{"formula": "tetragonal BaTiNiAs2(100) slab", "sg": "#119", "case": "slab thickness = 10.0 Å", "xc": "HSE", "work function φ [eV]": 3.71}
{"formula": "Ta4Cr2C3", "sg": "P3m1", "case": "Nb substituting for Ta (site 4 of 4), 1 in 16", "xc": "WC", "density of states N(E) averaged over approximately EF ± 0.4 eV [states/eV per atom]": 0.444}
{"formula": "MnTi2S4", "sg": "C2/m", "xc": "PET-OMat-S (machine-learned potential)", "remark": "without LO-TO splitting", "highest optical phonon frequency at Γ [cm^-1]": 359}
{"formula": "orthorhombic AuAg14Bi", "sg": "#38", "case": "neutral Va_Ag (site 1 of 7), supercell size: 32 atoms, reference: pure elements", "xc": "r2SCAN-L", "remark": "doubtful: it includes the strain energy of another functional's geometry", "defect formation enthalpy ΔHf [eV]": 0.74}
{"formula": "orthorhombic InAl3As2Sb2", "sg": "#35", "case": "neutral Sb_In, supercell size: 32 atoms, reference: pure elements", "xc": "SCAN+rVV10", "remark": "doubtful: it includes the strain energy of another functional's geometry", "defect formation enthalpy ΔHf [eV]": 1.69}
{"formula": "Fe2Ti3O8", "sg": "C2/m", "xc": "r²SCAN", "volume [Å3/atom]": 10.8}
{"formula": "monoclinic SnSi8C(010) slab", "sg": "#8", "case": "slab thickness = 5.6 Å", "xc": "HISS", "remark": "doubtful: the run may have ended in a false, metastable or unconverged electronic or spin state", "work function φ [eV]": 4.90}
{"formula": "tetragonal HfNi2Si2", "sg": "#139", "case": "As_Si, substituted fraction x = 1/18", "xc": "PET-OMat-S (machine-learned potential)", "energy of substitution [eV]": 0.69}
{"formula": "HfNb2Al2", "sg": "P4/mbm", "case": "Si substituting for Al, 1 in 12", "xc": "rVV10", "density of states N(E) averaged over approximately EF ± 0.4 eV [states/eV per atom]": 0.614}
{"formula": "Hf2Zr2NbS10", "sg": "P-3m1", "case": "neutral S-on-Hf antisite, 45-atom cell", "xc": "r2SCAN+D3(BJ)", "average outward displacement of the defect's nearest neighbors [angstrom]": -0.071, "displacement d_max of the most displaced host atom [angstrom]": 0.217}
{"formula": "rhombohedral Ag4In", "sg": "#166", "xc": "GGA-PBEsol", "remark": "doubtful", "density of states N(E) averaged over approximately EF ± 0.2 eV [states/eV per atom]": 0.319}
{"formula": "Ta2Nb2As5P3", "sg": "Cm", "case": "neutral As-on-Ta antisite (next to 4 As, 1 Nb, 4 P and 2 Ta), 36-atom cell, from the pure elements", "xc": "optPBE-vdW", "defect formation enthalpy ΔHf [eV]": 4.03}
{"formula": "ZnTe", "sg": "C222", "xc": "HSE", "threshold energy for strong absorption (10 per micrometer) [eV]": 2.712, "R at 589 nm [%]": 32.74, "refractive index at a wavelength of 589 nm": 3.672, "imaginary part of the refractive index at 589 nm": 0.094, "refractive index at a wavelength of 193 nm": 1.528, "imaginary part of the refractive index at 193 nm": 2.402, "measured": "ZnTe (F-43m): refractive index = 2.71 (at 2060 nm, 298 K)"}
{"formula": "monoclinic Fe4ZnGa", "sg": "#12", "xc": "r²SCAN", "length of lattice vector a [angstrom]": 8.693, "lattice parameter b [angstrom]": 4.088, "c-axis lattice parameter [angstrom]": 5.044, "density ρ [g/cc]": 8.149, "average nearest-neighbor distance [angstrom]": 2.480, "conventional-cell β [degrees]": 125.4}
{"formula": "orthorhombic La2Ni3(110) slab", "sg": "#64", "case": "slab thickness = 4.4 Å", "xc": "vdW-DF", "remark": "doubtful: it includes the strain energy of another functional's geometry", "γ_surf [J/m2]": 0.92}
{"formula": "TiTe4", "case": "(110) slab, ca. 14 Å thick", "xc": "vdW-DF2", "work function φ [eV]": 4.64}
{"formula": "tetragonal Ta4PtNi(101) slab", "sg": "#124", "case": "slab thickness = 7.8 Å", "xc": "WC", "density of states N(E) averaged over approximately EF ± 0.2 eV [states/eV per atom]": 0.937}
{"formula": "monoclinic Sn2Ge8S2TeSe7", "sg": "#6", "xc": "GGA-PBEsol", "density ρ [g/cc]": 5.717, "average nearest-neighbor distance [angstrom]": 2.673, "length of lattice vector a [angstrom]": 6.876, "lattice parameter b [angstrom]": 3.965, "c-axis lattice parameter [angstrom]": 16.79, "conventional-cell β [degrees]": 97.44}
{"formula": "monoclinic Sn2Zr3Se8", "sg": "#12", "xc": "GGA-PBEsol", "calculated Eg (direct) [eV]": 0.675}
{"formula": "Ti2Mo", "sg": "I4/mmm", "case": "(001) surface, 14.1 Å film", "xc": "r²SCAN", "work function φ [eV]": 3.41}
{"formula": "tetragonal Rb3Mn2Br7(001) slab", "sg": "#139", "case": "slab thickness = 13.6 Å", "xc": "r2SCAN+rVV10", "remark": "not the ground state", "total magnetic moment per atom [Bohr magnetons per atom]": 0.83}
{"formula": "tetragonal NaMg2AlSe4(100) slab", "sg": "#121", "case": "slab thickness = 15.7 Å", "xc": "SOGGA", "E_vac − E_CBM [eV]": 3.99}
{"formula": "orthorhombic MgMnZn6(010) slab", "sg": "#38", "case": "slab thickness = 8.3 Å", "xc": "GGA-PBEsol", "γ_surf [J/m2]": 1.09}
{"formula": "NbW3Co3NiGe4", "sg": "Pm", "xc": "GGA-PBEsol", "density of states N(E) averaged over approximately EF ± 0.4 eV [states/eV per atom]": 0.694, "alloy formation enthalpy from the Pm parent compounds NbW3Ni4Ge4 and NbW3Co4Ge4 [meV atom⁻¹]": 4.690}
{"formula": "rhombohedral Hf4Zr2TiN7", "sg": "#160", "case": "O_N (site 4 of 7), doped with 4.76% oxygen", "xc": "PBEsol+U", "density of states N(E) averaged over approximately EF ± 0.4 eV [states/eV per atom]": 0.336}
{"formula": "cubic CaRhCu4", "sg": "#216", "xc": "vdW-DF3-opt1", "density of states N(E) averaged over approximately EF ± 0.4 eV [states/eV per atom]": 0.409}
{"formula": "hexagonal TaWMo2Se8", "sg": "#187", "xc": "r2SCAN+rVV10", "density of states N(E) averaged over approximately EF ± 0.4 eV [states/eV per atom]": 0.201}
{"formula": "SbTeCl", "sg": "P3m1", "case": "neutral Te interstitial, 27-atom cell", "xc": "r2SCAN+D3(BJ)", "displacement d_max of the most displaced host atom [angstrom]": 1.515}
{"formula": "tetragonal Fe2Ir3Zn(101) slab", "sg": "#123", "case": "slab thickness = 7.8 Å", "xc": "HSE", "density of states N(E) averaged over approximately EF ± 0.2 eV [states/eV per atom]": 0.507, "spin polarization near EF [%]": -14.84, "max. atomic spin moment ms [μ_B]": 3.447}
{"formula": "CrTa2NbC4", "sg": "R3m", "case": "W substituting for Nb, 1 in 4", "xc": "PBEsol+DMFT", "maximum dynamically screened moment of a d shell in the paramagnetic state [μ_B]": 1.633, "largest instantaneous d-shell magnetic moment [μ_B]": 2.399}
{"formula": "CaRhSn2", "case": "(001) slab, ca. 15 Å thick", "xc": "HSE", "remark": "doubtful", "density of states N(E) averaged over approximately EF ± 0.2 eV [states/eV per atom]": 0.347}
{"formula": "FeNb2S6", "sg": "Cm", "xc": "r2SCAN+D3(BJ)", "Voigt–Reuss–Hill shear modulus [GPa]": 28.59, "Young's modulus (Voigt–Reuss–Hill average) [GPa]": 72.50, "isotropic Poisson ratio (VRH)": 0.268}